[HSE06] SrLaZn2Si2 (P-3m1), +0.75% biaxial strain in the (0001) plane: density of states within about 0.2 eV of the Fermi level = 0.317 states/eV per atom
[r2SCAN] Mg4PtRh (Cmmm): density of states within about 0.2 eV of the Fermi level = 0.261 states/eV per atom
[BEEF-vdW] NbGe (Immm), -1.5% uniaxial strain along [100]: density of states within about 0.2 eV of the Fermi level = 0.310 states/eV per atom, mean Fermi velocity = 3.182 10⁵ m/s
[r2SCAN] SrCu2Ga2 (P4/nmm): density of states within about 0.2 eV of the Fermi level = 0.451 states/eV per atom
[LDA] CoNiCu (P3m1), at 4 GPa: density of states within about 0.2 eV of the Fermi level = 1.008 states/eV per atom, mean Fermi velocity = 3.081 10⁵ m/s, spin polarisation near the Fermi level = -62.73 %, largest spin moment on one atom = 1.450 μB, magnetocrystalline anisotropy (positive for an easy axis) = 0.042 meV/atom, magnetocrystalline anisotropy per volume (positive for an easy axis) = 0.658 MJ/m³
[TM] K2ZrTaO6 (Fm-3m), +1.5% biaxial strain in the (001) plane: density of states within about 0.2 eV of the Fermi level = 0.536 states/eV per atom
[HSE06] Ta7Ni (Pm-3): density of states within about 0.2 eV of the Fermi level = 0.780 states/eV per atom
[HSE06] Co3Cu7 (Cm), on the lattice of Rh3Cu7: density of states within about 0.2 eV of the Fermi level = 0.277 states/eV per atom, spin polarisation near the Fermi level = -15.75 %, largest spin moment on one atom = 2.204 μB